DFT-r2SCAN run on Cu₅Ni₆Si [No. 65] finished: field gradient Vzz (Si) = -0.47 ×10²¹ V/m², field gradient's asymmetry (Si) = 0.76
r2SCAN+rVV10 run on GaSrBa₂O [No. 123] finished: field gradient Vzz (O) = -0.43 ×10²¹ V/m², field gradient's asymmetry (O) = 0.00, quadrupole coupling size (O) = 0.265 MHz, highest NQR line (O) = 0.080 MHz
DFT-r2SCAN run on BiPd₃P [No. 62] finished: field gradient Vzz (Bi) = 18.5 ×10²¹ V/m², field gradient's asymmetry (Bi) = 0.62, quadrupole coupling size (Bi) = 189 MHz, highest NQR line (Bi) = 30.4 MHz, field gradient Vzz (P) = -1.88 ×10²¹ V/m², field gradient's asymmetry (P) = 0.58
DFT-r2SCAN run on MgRh4In3 [I4/mmm] finished: field gradient Vzz (Mg) = -0.05 ×10²¹ V/m², field gradient's asymmetry (Mg) = 0.00, quadrupole coupling size (Mg) = 0.236 MHz, highest NQR line (Mg) = 0.071 MHz, field gradient Vzz (Rh) = 0.38 ×10²¹ V/m², field gradient's asymmetry (Rh) = 0.85
r2SCAN+U run on PdMnCuO₄ [No. 74] finished: field gradient Vzz (Cu) = -2.00 ×10²¹ V/m², field gradient's asymmetry (Cu) = 0.57, quadrupole coupling size (Cu) = 10.6 MHz, highest NQR line (Cu) = 5.61 MHz, field gradient Vzz (Mn) = -3.53 ×10²¹ V/m², field gradient's asymmetry (Mn) = 0.78
DFT-r2SCAN run on Ta₂ZrC₃ [No. 71] finished: field gradient Vzz (Zr) = -3.09 ×10²¹ V/m², field gradient's asymmetry (Zr) = 0.35, quadrupole coupling size (Zr) = 13.2 MHz, highest NQR line (Zr) = 3.86 MHz, field gradient Vzz (Ta) = 4.18 ×10²¹ V/m², field gradient's asymmetry (Ta) = 0.65
DFT-r2SCAN run on Fe₄MnW [No. 216] finished: field gradient Vzz (W) = 0.00 ×10²¹ V/m², field gradient Vzz (Mn) = 0.00 ×10²¹ V/m², field gradient Vzz (Fe) = -6.58 ×10²¹ V/m², field gradient's asymmetry (Fe) = 0.00
r2SCAN+rVV10 run on NbMnTe₂ [No. 64] finished: field gradient Vzz (Mn) = -4.13 ×10²¹ V/m², field gradient's asymmetry (Mn) = 0.78, quadrupole coupling size (Mn) = 33.0 MHz, highest NQR line (Mn) = 9.05 MHz, field gradient Vzz (Nb) = 6.49 ×10²¹ V/m², field gradient's asymmetry (Nb) = 0.92
DFT-r2SCAN run on OsPaCsO₆ [No. 74] finished: field gradient Vzz (Cs) = -0.88 ×10²¹ V/m², field gradient's asymmetry (Cs) = 0.63, quadrupole coupling size (Cs) = 0.073 MHz, highest NQR line (Cs) = 0.015 MHz
DFT-r2SCAN run on AuPdV [No. 15] finished: field gradient Vzz (V) = -2.42 ×10²¹ V/m², field gradient's asymmetry (V) = 0.83, quadrupole coupling size (V) = 3.04 MHz, highest NQR line (V) = 0.604 MHz, field gradient Vzz (Pd) = -3.27 ×10²¹ V/m², field gradient's asymmetry (Pd) = 0.79
r2SCAN+rVV10 run on BiAs3S6 [P21/m] finished: field gradient Vzz (Bi) = 16.2 ×10²¹ V/m², field gradient's asymmetry (Bi) = 0.60, quadrupole coupling size (Bi) = 166 MHz, highest NQR line (Bi) = 26.8 MHz
DFT-r2SCAN run on OsBa₂LiN₄ [No. 11] finished: field gradient Vzz (Li) = 0.29 ×10²¹ V/m², field gradient's asymmetry (Li) = 0.19, quadrupole coupling size (Li) = 0.281 MHz, highest NQR line (Li) = 0.141 MHz
r2SCAN+rVV10 run on ScCuSrTe₂Se [No. 63] finished: field gradient Vzz (Sr) = -0.49 ×10²¹ V/m², field gradient's asymmetry (Sr) = 0.13, quadrupole coupling size (Sr) = 3.60 MHz, highest NQR line (Sr) = 0.598 MHz, field gradient Vzz (Cu) = -0.57 ×10²¹ V/m², field gradient's asymmetry (Cu) = 0.13
DFT-r2SCAN run on MgAg₆F₁₂ [No. 148] finished: field gradient Vzz (Ag) = -9.84 ×10²¹ V/m², field gradient's asymmetry (Ag) = 0.71, field gradient Vzz (Mg) = 0.47 ×10²¹ V/m², field gradient's asymmetry (Mg) = 0.00, quadrupole coupling size (Mg) = 2.24 MHz, highest NQR line (Mg) = 0.672 MHz
DFT-r2SCAN run on ZnRuCoY₂ [No. 44] finished: field gradient Vzz (Ru) = 8.18 ×10²¹ V/m², field gradient's asymmetry (Ru) = 0.48, quadrupole coupling size (Ru) = 91.0 MHz, highest NQR line (Ru) = 26.2 MHz, field gradient Vzz (Zn) = 7.87 ×10²¹ V/m², field gradient's asymmetry (Zn) = 0.68
DFT-r2SCAN run on Ga₂Zn₂Hf₃ [No. 71] finished: field gradient Vzz (Zn) = 3.28 ×10²¹ V/m², field gradient's asymmetry (Zn) = 0.35, quadrupole coupling size (Zn) = 9.68 MHz, highest NQR line (Zn) = 2.84 MHz, field gradient Vzz (Ga) = 7.23 ×10²¹ V/m², field gradient's asymmetry (Ga) = 0.04
r2SCAN+rVV10 run on Ba6PS4 [Cmcm] finished: field gradient Vzz (P) = -3.51 ×10²¹ V/m², field gradient's asymmetry (P) = 0.72
DFT-r2SCAN run on KLi2Cu2As2 [R-3m] finished: field gradient Vzz (K) = -1.80 ×10²¹ V/m², field gradient's asymmetry (K) = 0.00, quadrupole coupling size (K) = 2.63 MHz, highest NQR line (K) = 1.31 MHz, field gradient Vzz (Li) = -0.02 ×10²¹ V/m², field gradient Vzz (Cu) = 2.97 ×10²¹ V/m²
r2SCAN+rVV10 run on CuInSe₂ (copper indium diselenide) [No. 156] finished: field gradient Vzz (Cu) = 6.65 ×10²¹ V/m², field gradient's asymmetry (Cu) = 0.00, quadrupole coupling size (Cu) = 35.4 MHz, highest NQR line (Cu) = 17.7 MHz, field gradient Vzz (In) = -10.9 ×10²¹ V/m², field gradient's asymmetry (In) = 0.00
DFT-r2SCAN run on Ga₄Pt₃Ba [No. 123] finished: field gradient Vzz (Ba) = 5.44 ×10²¹ V/m², field gradient's asymmetry (Ba) = 0.00, quadrupole coupling size (Ba) = 31.1 MHz, highest NQR line (Ba) = 15.5 MHz, field gradient Vzz (Ga) = -2.32 ×10²¹ V/m², field gradient's asymmetry (Ga) = 0.44
DFT-r2SCAN run on MgCu2-type Ni₂Y finished: field gradient Vzz (Y) = 0.00 ×10²¹ V/m², field gradient Vzz (Ni) = -3.40 ×10²¹ V/m², field gradient's asymmetry (Ni) = 0.00, quadrupole coupling size (Ni) = 13.3 MHz, highest NQR line (Ni) = 6.66 MHz
DFT-r2SCAN run on CoV₂B₂ [No. 127] finished: field gradient Vzz (V) = 1.67 ×10²¹ V/m², field gradient's asymmetry (V) = 0.95, quadrupole coupling size (V) = 2.10 MHz, highest NQR line (V) = 0.407 MHz, field gradient Vzz (Co) = 1.96 ×10²¹ V/m², field gradient's asymmetry (Co) = 0.00
r2SCAN+rVV10 run on BaPoS₃ [No. 62] finished: field gradient Vzz (Ba) = -3.56 ×10²¹ V/m², field gradient's asymmetry (Ba) = 0.03, quadrupole coupling size (Ba) = 20.3 MHz, highest NQR line (Ba) = 10.2 MHz, field gradient Vzz (Po) = -31.3 ×10²¹ V/m², field gradient's asymmetry (Po) = 0.17
DFT-r2SCAN run on Cu₂LuGdO₂S₂ [No. 99] finished: field gradient Vzz (Gd) = 9.47 ×10²¹ V/m², field gradient's asymmetry (Gd) = 0.00, quadrupole coupling size (Gd) = 291 MHz, highest NQR line (Gd) = 145 MHz, field gradient Vzz (Lu) = 21.8 ×10²¹ V/m², field gradient's asymmetry (Lu) = 0.00
DFT-r2SCAN run on HoPO4 [I41/amd] finished: field gradient Vzz (P) = -0.89 ×10²¹ V/m², field gradient's asymmetry (P) = 0.00, field gradient Vzz (O) = 9.01 ×10²¹ V/m², field gradient's asymmetry (O) = 0.14, quadrupole coupling size (O) = 5.58 MHz, highest NQR line (O) = 1.67 MHz
DFT-r2SCAN run on SrCoRuAs2 [I-4m2] finished: field gradient Vzz (As) = 2.51 ×10²¹ V/m², field gradient's asymmetry (As) = 0.29, quadrupole coupling size (As) = 18.8 MHz, highest NQR line (As) = 9.55 MHz
r2SCAN+rVV10 run on Au₂BaTe₂ [No. 141] finished: field gradient Vzz (Ba) = 4.74 ×10²¹ V/m², field gradient's asymmetry (Ba) = 0.00, quadrupole coupling size (Ba) = 27.1 MHz, highest NQR line (Ba) = 13.5 MHz, field gradient Vzz (Te) = -29.5 ×10²¹ V/m², field gradient's asymmetry (Te) = 0.06
r2SCAN+U run on AmMn₂LaO₆ [No. 26] finished: field gradient Vzz (La) = 13.0 ×10²¹ V/m², field gradient's asymmetry (La) = 0.53, quadrupole coupling size (La) = 64.7 MHz, highest NQR line (La) = 13.4 MHz, field gradient Vzz (Mn) = -0.75 ×10²¹ V/m², field gradient's asymmetry (Mn) = 0.31
DFT-r2SCAN run on Pb₂Li₆O₇ [No. 2] finished: field gradient Vzz (Pb) = -19.0 ×10²¹ V/m², field gradient's asymmetry (Pb) = 0.80
DFT-r2SCAN run on LiPmS2 [R-3m] finished: field gradient Vzz (Li) = 0.028 ×10²¹ V/m², field gradient's asymmetry (Li) = 0.00, quadrupole coupling size (Li) = 0.027 MHz, highest NQR line (Li) = 0.013 MHz, field gradient Vzz (S) = -0.35 ×10²¹ V/m², field gradient's asymmetry (S) = 0.00
DFT-r2SCAN run on IrCaTeO₆ [No. 163] finished: field gradient Vzz (Ca) = -1.43 ×10²¹ V/m², field gradient's asymmetry (Ca) = 0.78, quadrupole coupling size (Ca) = 1.41 MHz, highest NQR line (Ca) = 0.283 MHz, field gradient Vzz (Te) = 10.1 ×10²¹ V/m², field gradient's asymmetry (Te) = 0.08
DFT-r2SCAN run on SnRbF₅ [No. 15] finished: field gradient Vzz (Rb) = -2.02 ×10²¹ V/m², field gradient's asymmetry (Rb) = 0.60, quadrupole coupling size (Rb) = 6.54 MHz, highest NQR line (Rb) = 3.46 MHz, field gradient Vzz (Sn) = 21.6 ×10²¹ V/m², field gradient's asymmetry (Sn) = 0.24